DFT results

According to RPA@r2SCAN, MgScTiCSn (Pmmm) has a MgSc2CSn–MgTi2CSn mixing energy (P4/mmm endmembers as reference) of 18.02 meV/atom.